compound	space group	functional	NN V–Ru separation [Å]	NN V–Pt separation [Å]
orthorhombic V₃Ru₃Pt₂	Pmmm, no. 47	r2SCAN	2.60	2.68